Computed values

When cubic K2LiAlF6 (space group Fm-3m) is calculated with the Bethe-Salpeter equation for an X-ray absorption spectrum (on r2SCAN's bands), the BSE-calculated cross-section σ at the first peak of the lithium K-edge NEXAFS spectrum is 21.4 Mb.
We ran the Bethe-Salpeter equation for an X-ray absorption spectrum (on r2SCAN's bands) on Rb2LiAlF6 (space group P-3m1) and found that its BSE-calculated cross-section σ at the first peak of the lithium K-edge NEXAFS spectrum is 8.500 Mb.
When Cs2LiAlF6 (space group P-3m1) is calculated with the Bethe-Salpeter equation for an X-ray absorption spectrum (on r2SCAN's bands), the BSE-calculated cross-section σ at the first peak of the lithium K-edge NEXAFS spectrum is 8.600 Mb.